Calculated properties

- Li4H8O4Br3Cl (Pm, no. 6): PBE+D2 (remark: doubtful: it includes the strain energy of another functional's geometry) ΔE_mix vs. Cmcm LiH2OCl and Cmcm LiH2OBr 2.063 meV/atom